First-principles data

When NbTaC in P2/m is calculated with WC, the density of states within about 0.4 eV of the Fermi level is 0.396 states/eV per atom. When VTi2WS8 in Cmm2 is calculated with DFT-r2SCAN, the density of states within about 0.4 eV of the Fermi level is 0.602 states/eV per atom.